| Formula | Case | Functional | Remark | Result |
|---|---|---|---|---|
| bridged organosilica glass (SiCOH) with 25% CH2 and 75% O bridges (simulated as Si32C16O48H32) | one H2 molecule, at the diffusion bottleneck of one model cell, within a ring of 9 silicon, 3 carbon and 6 oxygen atoms, centred 1.06 Å from the nearest atom of the undistorted glass, with a closest contact of 1.94 Å between H and H | r2SCAN+rVV10 | not checked against measurements; the glass is a bond-switching model | barrier to permeation (highest point of the easiest path through the glass, relative to the free gas) 0.46 eV; barrier to diffusion (highest point of the easiest path through the glass, relative to the lowest site) 0.57 eV; zero-point correction to the barrier to permeation 0.11 eV |
| dimerized (100) face of Si0.5Ge0.5 (2×1 reconstruction, every dimer atom singly H-terminated) | PH3 adsorbed, 1.22 nm² of surface per supercell | transition-state theory on ωB97M-V//r2SCAN+rVV10 | not checked against measurements; one random arrangement of the alloy | log10 of the rate constant of molecular desorption in s⁻¹ (150 °C) 11.9; log10 of the rate constant of molecular desorption in s⁻¹ (250 °C) 12.4; log10 of the rate constant of molecular desorption in s⁻¹ (350 °C) 12.6; log10 of the rate constant of molecular desorption in s⁻¹ (450 °C) 12.8 |
| a free-standing (100) film of 6 cation layers cut from monoclinic (P21/c) HfO2 | with 2 × (O replaced by 2 F) on each face per 27 Å² cell | r2SCAN+rVV10 | not checked against measurements | effective coordination number in cation layer 1 (counted from the surface, mean of both faces) 6.8; effective coordination number in cation layer 2 (counted from the surface, mean of both faces) 6.7; effective coordination number in cation layer 3 (counted from the surface, mean of both faces) 6.7 |
| O-vacancy defect in a-In-Ga-Zn-O of metal composition In:Ga:Zn = 3:2:1 (atomic) | model 6 (174 atoms/cell), Fermi level at EC, reservoir ½O2 | r2SCAN | a learned potential made the glass; not checked against measurements | formation energy at the most stable site (charge +2) 1.73 eV; formation energy at the most stable site (charge 0) 2.74 eV |
| bare (001) face of tetragonal-phase SrTiO3, terminated by a TiO2 plane | etch step *OH + *OH → *O + H2O(g) (H2O forming from OH and a neighbouring OH; once the site has reacted with 2 HBr), periodic surface cell, 1.21 nm² in area | transition-state theory on RPBE//r2SCAN+rVV10 | not checked against measurements; the initial surface may have a lower form; the products lie above the transition state | log10 of the rate constant of crossing the barrier in s⁻¹ (25 °C) 0.5; log10 of the rate constant of crossing the barrier in s⁻¹ (250 °C) 5.8; log10 of the rate constant of crossing the barrier in s⁻¹ (600 °C) 8.6 |
| wurtzite AlN with B on 4.17% of the cation sites | stress-free, one quasi-random Al46B2N48 cell | PBEsol | the same calculation in r2SCAN+rVV10 missed its lab check | electromechanical coupling kt² 7.1 % |
| the gas-phase protolysis Pt(MeCp)(CH3)3 + HCOOH → Pt(HCOO)(CH3)3 + MeCpH | MeCpH: 1-methylcyclopentadiene | transition-state theory with Eckart tunneling on ωB97M-V//ωB97X-D3(BJ) | this method missed its lab check on rates | log10 of the rate constant in cm³ molecule⁻¹ s⁻¹ (100 °C, high-pressure limit) -26.0; log10 of the rate constant in cm³ molecule⁻¹ s⁻¹ (200 °C, high-pressure limit) -23.9; log10 of the rate constant in cm³ molecule⁻¹ s⁻¹ (300 °C, high-pressure limit) -22.4; log10 of the rate constant in cm³ molecule⁻¹ s⁻¹ (400 °C, high-pressure limit) -21.3 |
| aqueous-phase conversion of [Co(NO3)(H2O)5]⁺ to [Co(NO3)(OH)(H2O)4] with release of H⁺ | ligand, in any protonation state: nitrate | PBE0-D3(BJ)/SMD//B3LYP-D4 with 12 explicit outer waters | the same calculation in ωB97M-V/SMD missed its lab check; the method's mean absolute error on like measurements is 2.2 log units | pKa at 25 °C 6.3 |